First-principles data

With DFT-PBEsol, we obtain for MoWO6 in No. 103 ((001) biaxial strain, ε = -0.8%) (remark: without LO-TO splitting) a highest phonon wavenumber at q = 0 (without LO–TO splitting) of 1035 1/cm.
Calculations on LaIn in No. 221 (in the ThLa lattice) with DFT-PBEsol (remark: without LO-TO splitting) yield a highest phonon wavenumber at q = 0 (without LO–TO splitting) of 88 1/cm.
Calculations on In2Sb2S3Te3 in No. 8 with PET-OMat-S+D3(BJ) (machine-learned potential) (remark: without LO-TO splitting) yield a highest phonon wavenumber at q = 0 (without LO–TO splitting) of 271 1/cm.
Calculations on an ultrathin sheet of WSeTe with DFT-PBE (remark: without LO-TO splitting) yield a highest phonon wavenumber at q = 0 (without LO–TO splitting) of 273 1/cm.